{"compound": "NH₂/H-terminated Si(100)-(2×1) (one of each per dimer, all NH₂ on the same side of the dimer row)", "system": "F atom (bonded to Si of the surface; one of 3 alike) of reacted NF3 (split into N (on Si) and 3 × F (on Si)), θ = 0.85 nm⁻²", "method": "r2SCAN on r2SCAN+rVV10 geometries", "remark": "other products may be lower", "Bader charge of F (ground state) [e]": -0.86, "Bader charge of F (with the core hole, counting its charge) [e]": -0.04, "adsorbate's gain of Bader electrons with the core hole (which overstates the charge transfer)": 0.20, "range of the initial-state F 1s shifts over the like atoms (highest less lowest) [eV]": 0.48}